Computed values

gas-phase reaction TeH(NHtBu) → TeH + NHtBu by a collision-limit estimate on PBE0-D3(BJ) (remark: not checked against measurements; spin-orbit coupling is treated only roughly) → upper-limit estimate of log10(k_∞ / s⁻¹) at T = 200 °C -2.7, upper-limit estimate of log10(k_∞ / s⁻¹) at T = 300 °C 0.9, upper-limit estimate of log10(k_∞ / s⁻¹) at T = 400 °C 3.4
the gas-phase reaction SeHMe → SeH + Me by a collision-limit estimate on ωB97M-V//PBE0-D3(BJ) (remark: not checked against measurements) → upper-limit estimate of log10(k_∞ / s⁻¹) at T = 200 °C -11.9, upper-limit estimate of log10(k_∞ / s⁻¹) at T = 300 °C -6.8, upper-limit estimate of log10(k_∞ / s⁻¹) at T = 400 °C -3.3
gas-phase reaction LaCl3(thf) → LaCl3 + THF, thf: tetrahydrofuran by a collision-limit estimate on PBE0-D3(BJ) (remark: not checked against measurements) → upper-limit estimate of log10(k_∞ / s⁻¹) at T = 200 °C 4.8, upper-limit estimate of log10(k_∞ / s⁻¹) at T = 300 °C 7.2, upper-limit estimate of log10(k_∞ / s⁻¹) at T = 400 °C 8.8
the gas-phase reaction ZrCp(NMe2)3 → Zr(NMe2)3 + Cp by a collision-limit estimate on ωB97M(2)//PBE0-D3(BJ) (remark: not checked against measurements) → upper-limit estimate of log10(k_∞ / s⁻¹) at T = 200 °C -25.7, upper-limit estimate of log10(k_∞ / s⁻¹) at T = 300 °C -17.7, upper-limit estimate of log10(k_∞ / s⁻¹) at T = 400 °C -12.1
the gas-phase reaction Pd(mmp)2 → Pd(mmp) + mmp, mmp: 1-methoxy-2-methyl-2-propoxo by a collision-limit estimate on ωB97M-V//PBE0-D3(BJ) (remark: not checked against measurements; unsure, as CCSD(T) disagrees) → upper-limit estimate of log10(k_∞ / s⁻¹) at T = 200 °C -11.5, upper-limit estimate of log10(k_∞ / s⁻¹) at T = 300 °C -5.6, upper-limit estimate of log10(k_∞ / s⁻¹) at T = 400 °C -1.4
gas-phase reaction MgCp(NH2) → MgCp + NH2 by a collision-limit estimate on ωB97M(2)//PBE0-D3(BJ) (remark: not checked against measurements) → upper-limit estimate of log10(k_∞ / s⁻¹) at T = 200 °C -21.4, upper-limit estimate of log10(k_∞ / s⁻¹) at T = 300 °C -14.8, upper-limit estimate of log10(k_∞ / s⁻¹) at T = 400 °C -10.2
gas-phase reaction WMe5 → WMe4 + Me by a collision-limit estimate on ωB97M-V//PBE0-D3(BJ) (remark: not checked against measurements) → upper-limit estimate of log10(k_∞ / s⁻¹) at T = 200 °C -0.5, upper-limit estimate of log10(k_∞ / s⁻¹) at T = 300 °C 2.7, upper-limit estimate of log10(k_∞ / s⁻¹) at T = 400 °C 5.0
gas-phase reaction ZnMe(Me-amd) → ZnMe + Me-amd, Me-amd: N,N'-dimethylacetamidinato by a collision-limit estimate on r²SCAN-D4//PBE0-D3(BJ) (remark: not checked against measurements) → upper-limit estimate of log10(k_∞ / s⁻¹) at T = 200 °C -18.9, upper-limit estimate of log10(k_∞ / s⁻¹) at T = 300 °C -12.4, upper-limit estimate of log10(k_∞ / s⁻¹) at T = 400 °C -7.8